Calculated properties

RPBE run on chalcopyrite CdSiAs2 in I-42d, (110) surface finished: energy of hydrogen adsorption with the revised Perdew–Burke–Ernzerhof (RPBE) functional = 0.08 eV
RPBE run on (131)-oriented Ir1 Mn5 surface in Cmmm finished: energy of hydrogen adsorption with the revised Perdew–Burke–Ernzerhof (RPBE) functional = -0.51 eV, RPBE adsorption energy of CO = -1.475 eV, relative adsorption energy Ead(H) − Ead(CO) at the RPBE level = 0.96 eV